Calculated properties

| compound | space group | system | functional | remark | result |
|---|---|---|---|---|---|
| ZnN2F2 | C2/m | at 1 GPa | r2SCANh | - | calculated band-gap energy 6.72 eV |
| ScIn3GaN5 | #160 | -2.25% biaxial strain in (0001), no Poisson relaxation | DFT (PBEsol) | without LO-TO splitting | maximum zone-center phonon frequency (no LO-TO splitting) 708 cm-1 |
| magnesium gallium selenide | #227 | - | DFT (PBEsol) | - | isotropic Poisson ratio (VRH) 0.353 |
| Ni3In2Ge | #191 | keeping the Ni3In2Sn lattice | HISS | - | wavenumber of the lowest-lying optical phonon at the Brillouin zone centre (negative if imaginary) 42.34 cm-1 |
| B11 TiAg | #129 | uniaxially strained by +2.4% along [110] | DFT (r2SCAN) | - | average Poisson strain -0.934 % |
| ZrTaSi2 | #26 | - | PET-OMat-S (machine-learned potential) | - | atomic volume 16.4 Å^3/atom |
| MgGa2O3Se | P1 | - | DFT (r2SCAN) | - | static dielectric constant κ 8.2 |
| ZnHgSTe | #25 | - | hybrid DFT (HSE06) | - | atomic volume 27.0 Å^3/atom |
| Mg2HfTiN4 | #10 | uniaxially strained by +0.5% along [001] | hybrid DFT (HSE06) | - | calculated band-gap energy 1.64 eV |
| YPt2Ge2 | #139 | - | DFT (PBEsol) | - | electronic density of states near the Fermi level (within about 0.2 eV) 0.547 states/eV per atom |
| Zn2SbBr | I-42d | - | DFT (PBEsol) | - | C33 53.10 GPa; C44 15.62 GPa; isotropic Poisson ratio (VRH) 0.343 |
| Sn2Ge5C | #35 | -0.8% (100) biaxial strain | SOGGA | - | electronic density of states near the Fermi level (within about 0.2 eV) 0.143 states/eV per atom; energy difference ΔE with respect to the unstrained lattice 1.149 meV atom⁻¹; mean in-plane stress (negative in compression) -1.041 GPa |
| Rb2TeBr5Cl | #79 | - | r2SCAN+D3(BJ)-ATM | - | orientationally averaged electronic relative permittivity εr,∞ 3.641; zero-frequency electronic refractive index (directional average) 1.908; signed birefringence (nε − nω) -0.064 |
| Sc2Ru3Al | #65 | - | hybrid DFT (HSE06) | without LO-TO splitting | maximum zone-center phonon frequency (no LO-TO splitting) 315 cm-1 |
| MgPt2Al | #123 | - | DFT (r2SCAN) | - | density ρ 12.43 g/cm³; average nearest-neighbor distance 2.700 Å; lattice parameter a 4.089 Å; c 3.528 Å; mean bond length between the Pt site and its 8 nearest neighbours 2.700 Å |
| HfSnS2Te2 | #156 | - | r2SCAN+rVV10 | - | wavenumber of the lowest-lying optical phonon at the Brillouin zone centre (negative if imaginary) 16.80 cm-1 |
| Ag2CuVTe4 | P-42m | - | r2SCAN+SOC | - | atomic volume 30.2 Å^3/atom |
| C3A | #139 | P = 6 GPa | GW (G0W0 from r2SCAN) | - | calculated band-gap energy 4.91 eV |
| BiInF4 | #15 | keeping the LuInF4 lattice | PET-MAD-S 1.6 (machine-learned potential) | - | wavenumber of the lowest-lying optical phonon at the Brillouin zone centre (negative if imaginary) -73.98 cm-1 |
| CuBi2CrO6 | #12 | - | DFT (PBEsol) | - | magnetic moment per atom 0.10 Bohr magnetons per atom |
| LiIrBi2O6 | #146 | - | DFT (PBEsol) | - | atomic volume 12.5 Å^3/atom |
| CsTlSe | #129 | - | sX-LDA | - | calculated band-gap energy 1.15 eV |
| Ru4GeSi3 | #146 | - | optB86b-vdW | - | atomic volume 13.5 Å^3/atom |
| Bi3SbSe2Te4 | #6 | - | r2SCAN+D3(BJ) | - | harmonic average of the effective mass of holes over crystal directions 0.169 m_0; largest normal-mode wavenumber at the simulation cell's Brillouin-zone center 166.5 cm-1; ΔH_mix relative to Sb2SeTe2 (R-3m) and Bi2SeTe2 (R-3m) 1.693 meV atom⁻¹ |